r²SCAN-D4/SMD//B3LYP-D4 run on HF attack on a SiF3-Ge(SiH3)3 cluster representing SiGe with Si–Ge bond rupture in aqueous medium, with 3 extra explicit water molecules and 1 M etchant, via an associative route (remark: this method missed its lab check; the change with temperature is unreliable; B3LYP-D4 and ωB97M-V disagree, so the saddle may be misplaced; ωB97M-V's barriers for Ge and SiGe are far above those from measured etch rates) finished: log10 of the per-bond transition state theory rate in s⁻¹ at 80 °C in 1 M etchant = 3.4
r²SCAN+rVV10 run on (101)-oriented α-cristobalite SiO2 with a single-silanol surface concentration of 4.9 × 10¹⁴ cm⁻², Al atom (in C2H6Al; bonded to H and C, and to 2 O of the surface) of the adsorbed product of the step O-AlEt2* → O-AlHEt* + CH2=CH2 (earlier: AlEt3 monomer binds at O-H and loses Et as C2H6), surface coverage 0.61 nm⁻² (remark: the product may have lower forms) finished: d_Al-H = 1.61 Å, d_Al-C = 1.96 Å, minimum Al–O bond distance to the substrate = 1.74 Å, longest Al–O bond length to the surface = 1.99 Å, vertical distance above the highest heavy atom of the adsorbate-free surface = 0.9 Å
ωB97M-V//ωB97X-D3(BJ) run on the gas-phase protolysis HfF4 + CH3CH2OH → Hf(CH3CH2O)F3 + HF (remark: this method missed its lab check on transition metals' reaction enthalpies) finished: molar reaction enthalpy Δ_rH at T = 298 K = 28.5 kJ mol⁻¹, ΔG of reaction at 100 °C and 1 bar = 28.3 kJ mol⁻¹, ΔG of reaction at 200 °C and 1 bar = 29.1 kJ mol⁻¹, ΔG of reaction at 300 °C and 1 bar = 29.9 kJ mol⁻¹, ΔG of reaction at 400 °C and 1 bar = 30.7 kJ mol⁻¹
DD-r²SCAN run on bixbyite diindium trioxide, Ga incorporated on the In sublattice adjacent to an In-site vacancy, minimum-energy configuration at every charge state (remark: not checked against measurements) finished: lowest eigenvalue of the elastic dipole tensor in charge state -3, with the Fermi level at the VBM (positive for lattice expansion) = -1.6 eV, middle principal elastic dipole moment at charge -3, Fermi level at VBM (sign convention: positive expands the crystal) = -0.5 eV, P_max(q = -3, E_F = E_VBM), largest eigenvalue of the elastic dipole tensor (positive = expansion) = 5.7 eV
rev-vdW-DF2 run on the reaction Hf(MeCp)2(NH2)* + H* → Hf(MeCp)(NH2)* + MeCpH* on Hf/N-terminated HfN(100), MeCpH: 1-methylcyclopentadiene (remark: this method puts whole depositions too far uphill) finished: energy of reaction with all species adsorbed separately = 0.13 eV
r²SCAN ΔSCF on HSE06 geometries run on amorphous SiO2 with an amorphous HfO2 overlayer, O atom (bonded to 3 Hf at 2.01 to 2.22 Å; 2.3 Å from the defect's centre; 2.3 Å into the amorphous HfO2 from the interface) at an O vacancy with added H (charge -1; 1.5 Å into the amorphous HfO2 from the interface) in a stack (remark: atoms' shifts narrowly missed their lab check; one small model of the interface) finished: change in the same atom's O 1s binding energy on introducing the defect = 0.25 eV
r2SCAN run on F_i defect in amorphous In-Ga-Zn oxide, cation ratio In:Ga:Zn = 5:1:3, per-site values, averaged (remark: a learned potential made the glass; not checked against measurements; a lower hop is often missed; one hop doesn't show how mobile it is) finished: minimum F jump barrier, charge state -1 = 0.93 eV
PBEsol on HSE06 geometries run on cubic Y2O3 (Ia-3), Hf on Y's site, charge 0, spin 1/2, on the Y site with 6 O at a mean 2.28 Å, about C1 symmetry, nucleus: Y with 6 O at 2.24 to 2.38 Å, 3.81 Å from the atom with the most spin (remark: hardly checked against measurements for such a metal; the orbital term is left out, and may be large; the isotropic part lacks core polarization) finished: A_iso(⁸⁹Y) = -23.1 MHz, A_dip(⁸⁹Y) (A∥ = A_iso + 2A_dip) = -2.33 MHz
r²SCAN+rVV10 run on Br-covered Si(111) at 15.6 Br atoms/nm², starting from the clean (2×2) reconstruction with adatoms and rest atoms, lateral cell area of 1.53 nm² (remark: a rebuilt layer, which a real surface needn't reach) finished: number of back bonds broken in the simulation cell = 15
r2SCAN run on 4H-SiC (P63mc), Ti on Si's site next to interstitial O, 4H polytype, charge -2, on the Si site with 4 C at 1.88 to 1.89 Å finished: Bader effective charge of an individual C atom at a distance of 3.6 Å from the defect center = -2.73 e, Bader effective charge of an individual Si atom at a distance of 3.9 Å from the defect center = 2.73 e, Bader effective charge of an individual C atom at a distance of 4.1 Å from the defect center = -2.72 e
rev-vdW-DF2 run on hydroxylated monoclinic HfO2(-111), with 2.3 terminal OH and 2.3 bridging OH per nm², band of the O-H stretch of hydrogen-bonded OH bonded to two Hf (the lower in wavenumber of 2 such; one mode per cell) at the reacting site after the step O-H* + Si2Cl6 → O-Si(SiCl3)Cl2* + HCl (SiCl3 = trichlorosilyl), 1.3 nm² cell (remark: not checked against measurements; the product may have lower forms) finished: surface-normal component of the infrared intensity per cell = 14 km/mol
r²SCAN+rVV10 run on perovskite SrTiO3 with 1 Sr replaced by Ba and 1 Ti by Hf in a supercell of 8 formula units, one quasi-random cell, stress-free, space group R3, pseudocubic axes a ≤ b ≤ c (remark: not checked against measurements) finished: a = 3.938 Å, unit-cell dimension b = 3.938 Å, lattice parameter c = 3.938 Å, volume per formula unit = 61.06 Å³, average inter-octahedral bond angle at the shared anions = 169.9 °
r²SCAN+rVV10 run on bilayer of BiTeCl (Te-Bi-Cl from the bottom) in AbC BaC stacking, registry given bottom first, anions in caps finished: interlayer distance between facing atomic planes = 3.024 Å, interlayer shear mode of rigid layers = 14.1 cm⁻¹, ω_LBM (rigid layers) = 22.8 cm⁻¹
HSE06 run on interstitial O near the interface of Al2O3 on Al0.25Ga0.75N(0001), 0.5 Å into the Al0.25Ga0.75N from interface 1, the Ga face, (0001), of Al0.25Ga0.75N against Al2O3, bonded to 1 Al + 3 Ga at charge +2, bonded to 1 Al + 2 Ga at charge -2 (remark: one site in one model; includes a wider rearrangement of the stack; the defect moves or rebonds away from this site; this method missed its lab check; includes rebonding) finished: vertical charge transition level above the Al0.25Ga0.75N VBM (charge +2 → +1) = 2.39 eV, relaxation energy after the vertical transition from charge +2 to +1 = 1.49 eV, vertical charge transition level above the Al0.25Ga0.75N VBM (charge +1 → +2) = -0.31 eV, relaxation energy after the vertical transition from charge +1 to +2 = 1.21 eV, mass-weighted displacement ΔQ between charge states +2 and +1 = 6.3 amu^½ Å
r2SCAN run on N replacing O near the interface of an amorphous Al2O3 layer on amorphous InGaZnO4, 0.6 Å from interface 2 in a-InGaZnO4, coordinated by 1 Al, 1 Ga and 1 In (remark: one site in one model; includes a wider rearrangement of the stack; not converged with the cell's size; an unsure charge correction; its depth differs with its charge; the same calculation in HSE06 missed its lab check) finished: effective electron correlation energy, U_eff, of the defect in charge state +4 = 0.68 eV, effective electron correlation energy, U_eff, of the defect in charge state +3 = -0.84 eV
spin-polarized r²SCAN+rVV10 on geometries relaxed without spin run on a shorted capacitor of polar (Pca21) Hf0.5Zr0.5O2 (001) between O-ended RuO2(100) electrodes, 8 cation planes thick, ordered alloy, rutile RuO2 strained to fit the film, abrupt single-domain model, polarization counted from cubic fluorite, with 1/2 H added for each outermost cation at its top interface, polarized away from the top interface (remark: the same calculation in HSE06 missed its lab check; sensitive to spin) finished: electron barrier Φ_e at the interface with negative bound polarization charge = 3.07 eV, E_C − E_F at the interface that the polarisation points towards = 1.89 eV, hole barrier Φ_h at the interface with negative bound polarization charge = 1.52 eV, p-type Schottky barrier with polarisation pointing towards the interface = 2.70 eV